{"formula": "La2CCl", "sg": "R-3m", "xc": "r²SCAN", "theoretical density [g/cc]": 5.70, "E_hull (compound itself excluded from the hull) [meV per atom]": -39, "atomization energy per atom [eV atom⁻¹]": 5.46, "total density of states (TDOS) at EF [per eV per atom]": 0.41}